Calculated properties

| Compound | Case | Functional | Remark | Result |
|---|---|---|---|---|
| Pca2₁ Hf0.5Zr0.5O2 with 12.5% La on cation sites, compensated by vacancies on 3.12% of O sites | clamped to the polar phase's (001) plane at -2% biaxial strain, in its own lowest orientation, one quasi-random Hf14Zr14La4O62 cell | PBEsol | not checked against measurements | calculated E_g (counting any defect levels) 3.81 eV |
| an NbOI2-type monolayer of TaOI2 | relaxed from a polar start | HSE06 on r²SCAN+rVV10 geometries | not checked against measurements; it has no polar well | calculated E_g 1.82 eV |
| h-BN-like bulk Al0.75Sc0.25N (layers kept flat) with 4.17% cation-site Si and 4.17% anion-site C substitution | stress-free, one quasi-random Al34Sc12Si2C2N46 cell | HSE06 on r²SCAN+rVV10 geometries | this method missed its lab check | calculated E_g (counting any defect levels) 2.92 eV |
| perovskite-type SrTiO3/BaZrO3 superlattice with (111) interfaces | 2 and 2 cation planes in turn, stress-free, space group P1 | DD-PBE0 on r²SCAN+rVV10 geometries | not checked against measurements | calculated E_g 3.98 eV |
| (Al, Mo) co-doped monoclinic ZrO2 (P21/c) with 12.5% Al and 6.25% Mo on the cation sites | stress-free, one quasi-random Zr26Al4Mo2O64 cell | HSE06 on r²SCAN+rVV10 geometries | not checked against measurements; the monoclinic phase is strongly distorted | calculated E_g (counting any defect levels) 3.32 eV |
| GaSe multilayer (N = 4) with stacking sequence (AbbA)(BccB)(AbbA)(BaaB) | sites lettered from the bottom, anions in capitals | HSE06 on r²SCAN+rVV10 geometries | not checked against measurements | calculated E_g 2.13 eV |
| Pca2₁ Hf0.5Zr0.5O2 with 3.12% Sr on cation sites, compensated by vacancies on 1.56% of O sites | (111) film at +2% biaxial strain, one quasi-random Zr16Hf15SrO63 cell, uniform polarization reversal with the polar and spacer layers swapping roles | HSE06 on r²SCAN+rVV10 geometries | another path to the same state is lower | calculated E_g (at the transition state) 5.30 eV |
| wurtzite GaN with Zn on 8.33% of the cation sites and Zr on 8.33% of the cation sites | (0001) film at +2% biaxial strain, one quasi-random Ga40Zn4Zr4N48 cell, uniform polarization reversal through the layered hexagonal structure | HSE06 on r²SCAN+rVV10 geometries | - | calculated E_g (at the transition state) 2.60 eV |
| ZrO2 (orthorhombic, Pca21, polar) with 1.56% of the anions replaced by S | stress-free, Zr32O63S cell, uniform polarization reversal with oxygen crossing the cation planes, through Pbcm | HSE06 on r²SCAN+rVV10 geometries | - | calculated E_g (at the transition state) 4.60 eV |
| perovskite BaZrO3 with 1 Zn for Zr and 2 Ta for Zr in 8 formula units | lowest arrangement found, stress-free, space group P4/mmm | HSE06 on r²SCAN+rVV10 geometries | not checked against measurements; its symmetry isn't settled | calculated E_g 3.98 eV |
| a bilayer of GaSe-type GaInS2 (S-Ga-In-S from the bottom) on PtSe2 in AbC AccA stacking | sites lettered from the bottom, anions in capitals, strained to a common lattice | r²SCAN+rVV10 | not checked against measurements | calculated E_g 1.51 eV |
| Pca2₁ Hf0.5Zr0.5O2 with 3.12% Be on cation sites, compensated by vacancies on 1.56% of O sites | (001) film at +2% biaxial strain, one quasi-random Zr16Hf15BeO63 cell, lowest unconstrained path found for polarization reversal in 32 formula units | HSE06 on r²SCAN+rVV10 geometries | - | calculated E_g (at the transition state) 5.48 eV |
| polar o-HfO2 co-doped on the cation sublattice with Al (6.25%) and W (3.12%) | stress-free, one quasi-random Hf29Al2WO64 cell, uniform polarization reversal with the polar and spacer layers swapping roles | HSE06 on r²SCAN+rVV10 geometries | - | calculated E_g (at the transition state) 4.29 eV |
| (Ba, W)-codoped t-HfO2 (P42/nmc) with dopants on 6.25% and 6.25% of cation sites, respectively | stress-free, one quasi-random Hf28Ba2W2O64 cell | HSE06 | not checked against measurements; the tetragonal cell is distorted, and is tetragonal only on average | calculated E_g (counting any defect levels) 4.44 eV |
| (K,Nb)-substituted perovskite CaTiO3 with 1 K_Ca and 1 Nb_Ti in a 8-f.u. cell | one quasi-random cell, stress-free, space group P1 | PBEsol | not checked against measurements | calculated E_g 2.35 eV |
| cation-substituted wurtzite AlN with 12.5 Mg and 12.5 Hf atoms per 100 cation sites and the dopants filling whole columns normal to the basal plane | stress-free, Al36Mg6Hf6N48 cell | HSE06 on r²SCAN+rVV10 geometries | this method missed its lab check | calculated E_g (counting any defect levels) 4.73 eV |
| Hf0.5Zr0.5O2 in the polar orthorhombic Pca2_1 phase | (011) film at -1% biaxial strain, one quasi-random Hf16Zr16O64 cell, uniform polarization reversal with the polar and spacer layers swapping roles | HSE06 on r²SCAN+rVV10 geometries | - | calculated E_g (at the transition state) 6.02 eV |
| rocksalt CaO with 4 Ca replaced by Ba in a supercell of 16 formula units | one quasi-random cell, stress-free, space group P1 | r²SCAN+rVV10 | not checked against measurements | calculated E_g 3.20 eV |
| O-deficient orthorhombic Pca2_1 Hf0.5Zr0.5O2 with uncompensated vacancies on 1.56% of the O sites | (111) film at 0% biaxial strain, one quasi-random Hf16Zr16O63 cell, uniform polarization reversal through the tetragonal structure | HSE06 on r²SCAN+rVV10 geometries | - | calculated E_g (at the transition state) 2.30 eV |
| layered perovskite Sr5Ti4O13 (Ruddlesden-Popper) with 1 K in place of Sr and 1 Ta in place of Ti for every 2 formula units | lowest arrangement found, stress-free, space group C2 | DD-PBE0 on r²SCAN+rVV10 geometries | not checked against measurements | calculated E_g 3.51 eV |
| polar orthorhombic (Pca21) Hf0.5Zr0.5O2 with Mg on 3.12% of the cation sites and W on 3.12% of the cation sites | stress-free, one quasi-random Hf15Zr15MgWO64 cell, uniform polarization reversal with oxygen crossing the cation planes, through Pbcm | HSE06 on r²SCAN+rVV10 geometries | - | calculated E_g (at the transition state) 3.73 eV |
| bilayer of PtSSe (S-Pt-Se from the bottom) on PtSe2 in AbC AcB stacking | sites lettered from the bottom, anions in capitals, strained to a common lattice | rev-vdW-DF2 with spin-orbit coupling | not checked against measurements | calculated E_g 0.38 eV |
| anion-site S-doped P21/c monoclinic HfO2 at 1.56% of anion sites | stress-free, Hf32O63S cell | HSE06 on r²SCAN+rVV10 geometries | not checked against measurements | calculated E_g (counting any defect levels) 4.82 eV |
| ZnO with 8.33% cation-site Be doping in the layered-hexagonal (h-BN-type) phase, layers held planar | clamped to the wurtzite phase's (0001) plane at -2% biaxial strain, one quasi-random Zn44Be4O48 cell | HSE06 on r²SCAN+rVV10 geometries | this method missed its lab check | calculated E_g (counting any defect levels) 2.88 eV |
| ZrO2 in the polar orthorhombic Pca2_1 structure with N substituted on 1.56% and Cl on 1.56% of the anion sites | stress-free, Zr32O62NCl cell, lowest unconstrained path found for polarization reversal in 32 formula units | HSE06 on r²SCAN+rVV10 geometries | - | calculated E_g (at the transition state) 5.30 eV |
| stack of 5 MoSe2 monolayers in AbA/BcB/AbA/BcB/CaC order from the bottom | sites lettered from the bottom, anions in capitals | HSE06 on r²SCAN+rVV10 geometries | not checked against measurements | calculated E_g 1.51 eV |
| perovskite SrTiO3 with 4 Ca for Sr in 8 formula units | one quasi-random cell, (111) film at -2% biaxial strain, space group P1 | DD-PBE0 on r²SCAN+rVV10 geometries | not checked against measurements | calculated E_g 3.61 eV |
| tetragonal (P42/nmc) phase of HfO2 with cation-site Sc on 3.12% of cation sites and anion-site H on 1.56% of anion sites | stress-free, one quasi-random Hf31ScO63H cell | HSE06 on r²SCAN+rVV10 geometries | not checked against measurements | calculated E_g (counting any defect levels) 6.05 eV |
| B3-type GaN with cation-site occupancies of 16.7% Be and 16.7% Ti | stress-free, one quasi-random Ga32Be8Ti8N48 cell | HSE06 on r²SCAN+rVV10 geometries | this method missed its lab check | calculated E_g (counting any defect levels) 3.27 eV |
| polar orthorhombic (Pca21) HfO2 with Sc on 9.38% of the cation sites and V on 9.38% of the cation sites | stress-free, one quasi-random Hf26Sc3V3O64 cell, lowest unconstrained path found for polarization reversal in 32 formula units | HSE06 on r²SCAN+rVV10 geometries | - | calculated E_g (at the transition state) 3.70 eV |
| zinc blende AlN with In on 8.33% of the cation sites and Gd on 8.33% of the cation sites | stress-free, one quasi-random Al40In4Gd4N48 cell | HSE06 on r²SCAN+rVV10 geometries | this method missed its lab check; 4f levels left out | calculated E_g (counting any defect levels) 4.09 eV |
| polar orthorhombic (Pca21) HfO2 with La on 6.25% of the cation sites and compensating vacancies on 1.56% of the O sites | clamped to the polar phase's (001) plane at 0% biaxial strain, in its own lowest orientation, one quasi-random Hf30La2O63 cell | r2SCAN | not checked against measurements | calculated E_g (counting any defect levels) 4.03 eV |